Calculated properties

crystal	system	functional	remark	closest In-In approach in the cell [Å]	closest In-O approach in the cell [Å]	closest In-Zn approach in the cell [Å]	closest O-O approach in the cell [Å]	closest O-Zn approach in the cell [Å]	closest Zn-Zn approach in the cell [Å]
InGaZnO$_{4}$	O primary knock-on atom (PKA), layered, Ga/Zn-ordered structure, axes b < a < c, bonded to 2 Ga and 2 Zn, 182-atom cell at 0 K, kicked about 3° off the line of one of its bonds, towards that neighbour, 3° from pointing at a bonded neighbour, 82° from the c axis, on a line that passes 0.1 Å from the Ga atom 1.9 Å ahead, one trajectory after a recoil of 35.7 eV	r²SCAN molecular dynamics	may be off, as a trajectory didn't conserve energy well	3.06	1.89	2.47	1.38	1.52	2.65